We ran PBEsol on rescaled r2SCAN geometries on the B_i-H_i defect pair in copper (space group Fm-3m) (108-site cell, pair separation 4.37 Å, no common host neighbours, B with 6 and H with 6 Cu neighbours) (remark: not checked against measurements; the lone B has another site of nearly the same energy) and found that its binding energy (positive for attraction) is 0.011 eV.